[r2SCAN] Hf2Ga2N (space group P6_3/mmc, No. 194): calculated electronic band gap = 0.0 eV
[r²SCAN+rVV10] NbP2Se7 (space group Pmc2_1, No. 26): calculated electronic band gap = 1.2 eV